First-principles data

r²SCAN, for the best-conducting or the mean polarisation run on hexagonal Ta-Fe-Co compound Ta₂Fe₃Co (space group #194) (remark: above a zero of ε1 at 0.99 eV that is too damped to count) finished: energy of the lowest plasmon for the best-conducting or the mean polarisation = 8.75 eV
r²SCAN, for the best-conducting or the mean polarisation run on rock-salt LaTe (space group Fm-3m) (remark: above a zero of ε1 at 2.20 eV that is too damped to count) finished: energy of the lowest plasmon for the best-conducting or the mean polarisation = 10.17 eV
r²SCAN, for the best-conducting or the mean polarisation run on tetragonal copper gallium sulfide Cu₃GaS₄ (space group #121) finished: energy of the lowest plasmon for the best-conducting or the mean polarisation = 1.94 eV
r²SCAN, for the best-conducting or the mean polarisation run on monoclinic Br₄SbSc₄Se (space group #13) (remark: above a zero of ε1 at 0.29 eV that is too damped to count) finished: energy of the lowest plasmon for the best-conducting or the mean polarisation = 1.89 eV
r²SCAN, for the best-conducting or the mean polarisation run on orthorhombic Sr-Ca-La-Ir compound SrCa₂LaIr (space group #63) (remark: above a zero of ε1 at 3.11 eV that is too damped to count) finished: energy of the lowest plasmon for the best-conducting or the mean polarisation = 8.93 eV
r²SCAN+rVV10, for the best-conducting or the mean polarisation run on PtTe4 (space group R-3m) finished: energy of the lowest plasmon for the best-conducting or the mean polarisation = 6.34 eV
r²SCAN, for the best-conducting or the mean polarisation run on monoclinic magnesium zirconium aluminum carbide MgZr₆Al₃C₈ (space group #6), wavelength: 633, thickness: 10 finished: energy of the lowest plasmon for the best-conducting or the mean polarisation = 1.25 eV
r²SCAN, for the best-conducting or the mean polarisation run on orthorhombic FN₂Nb₂O (space group #65) finished: energy of the lowest plasmon for the best-conducting or the mean polarisation = 1.90 eV
r²SCAN+rVV10, for the best-conducting or the mean polarisation run on orthorhombic Na-Ni-Ga compound NaNiGa₂ (space group #63) finished: energy of the lowest plasmon for the best-conducting or the mean polarisation = 13.07 eV
r²SCAN, for the best-conducting or the mean polarisation run on Cr3Si-type Mo₃Pt (remark: above a zero of ε1 at 1.53 eV that is too damped to count) finished: energy of the lowest plasmon for the best-conducting or the mean polarisation = 11.12 eV
r²SCAN, for the best-conducting or the mean polarisation run on rhombohedral strontium manganese germanide Sr₈MnGe (space group #160), wavelength: 555, thickness: 10 (remark: above a zero of ε1 at 0.11 eV that is too damped to count) finished: energy of the lowest plasmon for the best-conducting or the mean polarisation = 4.12 eV
r²SCAN, for the best-conducting or the mean polarisation run on hexagonal lanthanum indium oxide La₄InO₃ (space group #194) (remark: above a zero of ε1 at 3.18 eV that is too damped to count) finished: energy of the lowest plasmon for the best-conducting or the mean polarisation = 12.80 eV